First-principles data

At the DFT-PBEsol level, Cs2PtI6 in Fm-3m (biaxial ε_∥ = +1.6%, (111) plane) (remark: doubtful) shows a hole conductivity effective mass (directional harmonic mean) of 0.841 m0.
At the DFT-PBEsol level, Cu2PbZrS4 in Pm (remark: doubtful: the gap is so narrow that the bands may be inverted) shows a hole conductivity effective mass (directional harmonic mean) of 0.600 m0.
At the PBE+D3(BJ) level, Mo2S3Te in Imm2 (biaxial ε_∥ = +0.75%, (010) plane) (remark: doubtful) shows a hole conductivity effective mass (directional harmonic mean) of 1.296 m0.
At the DFT-r2SCAN level, CaBaSn2O6 in P4/mmm (remark: doubtful) shows a hole conductivity effective mass (directional harmonic mean) of 1.931 m0.
At the PBE+D4 level, Cd2SSe in P3m1 (biaxial ε_∥ = +1%, (0001) plane) shows a hole conductivity effective mass (directional harmonic mean) of 0.251 m0, a total energy per atom referenced to zero strain of 1.461 meV per atom and a mean in-plane stress (negative in compression) of 0.837 GPa.
At the SCAN level, LaScO3 in R-3c (pressurized to 2 GPa) shows a hole conductivity effective mass (directional harmonic mean) of 0.861 m0.
According to DFT-r2SCAN, delafossite CuRhO2 in R-3m (+0.75% shear strain between [0001] and [1-100]) (remark: doubtful) has a hole conductivity effective mass (directional harmonic mean) of 2.098 m0.
At the DFT-PBE level, CsTlTiBr6 in P3m1 (remark: doubtful) shows a hole conductivity effective mass (directional harmonic mean) of 1.671 m0.
At the DFT-PBEsol level, CdIn2GeO6 in R3 (remark: doubtful) shows a hole conductivity effective mass (directional harmonic mean) of 2.000 m0.
At the DFT-PBE level, HgSO4 in F-43m (pressurized to 6 GPa) shows a hole conductivity effective mass (directional harmonic mean) of 4.870 m0.
According to vdW-DF-cx, 2H-MoTe2 has a hole conductivity effective mass (directional harmonic mean) of 1.354 m0.
At the LAK level, PbZnSSe in P3m1 shows a hole conductivity effective mass (directional harmonic mean) of 0.579 m0.
At the vdW-DF2 level, Zr8O13 in R-3 shows a hole conductivity effective mass (directional harmonic mean) of 0.604 m0.
At the DFT-PBE level, α-NaS shows a hole conductivity effective mass (directional harmonic mean) of 1.072 m0.
According to DFT-PBEsol, MgZn3O4 in Cm (+4.5% (001) biaxial strain, out-of-plane dimension fixed) has a hole conductivity effective mass (directional harmonic mean) of 0.523 m0.
According to PBE+D3(BJ), SnSiO4 in C2 (biaxial ε_∥ = +2.4%, (010) plane) has a hole conductivity effective mass (directional harmonic mean) of 4.375 m0 and a mean in-plane stress (negative in compression) of 1.431 GPa.
According to DFT (LDA), GaPO4 in Pnma (fixed InPO4 cell) (remark: doubtful) has a hole conductivity effective mass (directional harmonic mean) of 2.365 m0.
According to r²SCAN+rVV10, InGaSe2 in P3m1 (+3% uniaxial strain along [11-20], other dimensions held) has a hole conductivity effective mass (directional harmonic mean) of 0.188 m0.
At the DFT-PBE level, InGa4P3As2 in R3m shows a hole conductivity effective mass (directional harmonic mean) of 0.165 m0.
According to DFT-PBE, SrHfSe3 in Pm-3m (remark: doubtful: the gap is so narrow that the bands may be inverted) has a hole conductivity effective mass (directional harmonic mean) of 0.469 m0.
At the PBE+D3 level, In2GaAlAs3P in Cm (biaxial ε_∥ = +2.4%, (001) plane) shows a hole conductivity effective mass (directional harmonic mean) of 0.090 m0.
According to DFT-PBE, Mg2CdHgTe4 in Cm (+2% (010) biaxial strain, out-of-plane dimension fixed) has a hole conductivity effective mass (directional harmonic mean) of 0.212 m0, a total energy per atom referenced to zero strain of 6.394 meV per atom and a mean in-plane stress (negative in compression) of 1.437 GPa.
At the mBJ level, Rb2PbSnF6 in P4/mmm (fixed Cs2PbSnF6 cell) shows a hole conductivity effective mass (directional harmonic mean) of 0.383 m0.
According to r²SCAN+D4, a sheet of BiSbSe3 (+1.5% in-plane biaxial strain) has a hole conductivity effective mass (directional harmonic mean) of 0.996 m0, a total energy per atom referenced to zero strain of 3.594 meV per atom and a mean in-plane stress (σ_xx + σ_yy)/2 (negative in compression) of 1.369 N/m.
At the DFT-r2SCAN level, La2ScAlO6 in P4/mmm (pressurized to 6 GPa) shows a hole conductivity effective mass (directional harmonic mean) of 0.754 m0.
At the vdW-DF level, CdSn5O6 in Cm shows a hole conductivity effective mass (directional harmonic mean) of 1.155 m0.
According to DFT (LDA), β-Y2Si2O7 (biaxial ε_∥ = +3%, (001) plane) has a hole conductivity effective mass (directional harmonic mean) of 1.918 m0.
At the SCAN level, CsKCl2 in Cmcm shows a hole conductivity effective mass (directional harmonic mean) of 2.436 m0.
According to DFT-r2SCAN, LaLuAl2O6 in R32 (biaxial ε_∥ = +2.4%, (0001) plane) has a hole conductivity effective mass (directional harmonic mean) of 0.945 m0 and a mean in-plane stress (negative in compression) of 11.05 GPa.
According to DFT-PBE, Mg5S4Se in R3m has a hole conductivity effective mass (directional harmonic mean) of 0.728 m0.
At the DFT-PBEsol level, Sr4Hf3O10 in I4/mmm shows a hole conductivity effective mass (directional harmonic mean) of 1.374 m0.
According to WC, 2H-AlP (-3.6% (11-20) biaxial strain, out-of-plane dimension fixed) has a hole conductivity effective mass (directional harmonic mean) of 0.400 m0, a total energy per atom referenced to zero strain of 36.08 meV per atom and a mean in-plane stress (negative in compression) of -8.240 GPa.